Computed values

DFT (r2SCAN) predicts that Ra2PbF6 (Fmm2, No. 42) has an enthalpy of formation of -3.55 eV/atom. DFT (r2SCAN) predicts that NaAu4In4 (I422, No. 97) has an enthalpy of formation of -0.24 eV/atom. DFT (r2SCAN) predicts that LaCo3Ni2 (P6/mmm) has an enthalpy of formation of -0.04 eV/atom. DFT (PBEsol) predicts that PbMo2O6 (P4/mmm, No. 123) has an enthalpy of formation of -1.87 eV/atom. r²SCAN+rVV10 gives orthorhombic TiNiSi an enthalpy of formation of -0.88 eV/atom. r²SCAN+rVV10 predicts that SbSI (C2/m, No. 12) has an enthalpy of formation of -0.37 eV/atom. In the lab, SbSI (phase not stated) shows a formation enthalpy of -25.4 kcal/mol (vapour pressure measurement). DFT (PBEsol) gives PdCu4Al2 (R-3m, No. 166) an enthalpy of formation of -0.33 eV/atom. DFT (r2SCAN) gives HfBeAs (P4/nmm) an enthalpy of formation of -0.36 eV/atom. DFT (r2SCAN) gives K2O2 (Cmce, No. 64) an enthalpy of formation of -1.18 eV/atom. Measurements on K2O2 (Cmce) find a formation enthalpy of -494.1 kJ/mol (298.15 K). r²SCAN+rVV10 predicts that NaBeP (P6_3/mmc, No. 194) has an enthalpy of formation of -0.59 eV/atom. r²SCAN+rVV10 gives Ba2Pd2Hg (Immm, No. 71) an enthalpy of formation of -0.59 eV/atom. hybrid DFT (HSE06) predicts that GeO2 (P-31m, No. 162) has an enthalpy of formation of -1.57 eV/atom. When GeO2 (phase not stated) is measured, the formation enthalpy is -580 kJ/mol (298 K). DFT (r2SCAN) gives AcNiSi3 (I4mm, No. 107) an enthalpy of formation of -0.58 eV/atom. HSE06+D3 predicts that LiMgGa3As4 (P-43m, No. 215) has an enthalpy of formation of -0.51 eV/atom. hybrid DFT (HSE06) gives NaAcO2 (I4_1/amd, No. 141) an enthalpy of formation of -2.63 eV/atom. r²SCAN+rVV10 gives Ba2SbI (R-3m) an enthalpy of formation of -1.67 eV/atom.